HSE06 gives a neutral O vacancy in TiAs2O7 (space group C2) a M_tot(with vacancy) − M_tot(pristine) of 0.00 Bohr magnetons.